First-principles data

- tetragonal Hg4STe3 (space group P-4m2): r2SCAN+rVV10 calculated electronic band gap E_g with SOC included 0.00 eV